DFT results

Task: estimate the r2SCAN meta-GGA result for Pd7Cu4Zn (#164).
Answer: 400–700 nm absorption cross section per volume of a sphere in water in the small-particle limit 20 μm²/μm³ and 700–1350 nm absorption cross section per volume of a sphere in water in the small-particle limit 4.5 μm²/μm³